| compound | system | theory | remark | infrared intensity (per cell, field normal to the surface) [km/mol] |
|---|---|---|---|---|
| amorphous SiO2 with a surface OH density of 4.1 nm⁻² | band of the wag of CH2 bonded to C and N (mixed with the umbrella of CH3 bonded to C; 3 modes per cell) at the reacting site after the step O-H* + Hf(NEtMe)4 → O-Hf(NEtMe)3* + HNEtMe, 1.5 nm² surface cell | rev-vdW-DF2 | not checked against measurements; one small patch, and a learned potential made the glass; the product may have lower forms | 10 |
| H-terminated Si(110) (one H per surface Si atom) | band of the Si-H stretch of SiH bonded to three Si (the higher in wavenumber of 2 such; one mode per cell) at the reacting site after the step Si-H* + SiMe3(NMe2) → Si-SiMe3* + HNMe2, 1.3 nm² surface cell | rev-vdW-DF2 | not checked against measurements; the product may have lower forms | 2.3 |
| β-Si3N4(0001) surface terminated with 6.0 NH2 and 6.0 NH per nm² | band of the scissor of CH2 bonded to C and Si (one mode per cell) at the reacting site after the step N-H* + Si(nPr)Cl3 → N-Si(nPr)Cl2* + HCl, 1.5 nm² surface cell | rev-vdW-DF2 | not checked against measurements; the product may have lower forms | 0.7 |